* Zr4GaSiC2 [P-6m2]: MS2 calculated energy gap 0.00 eV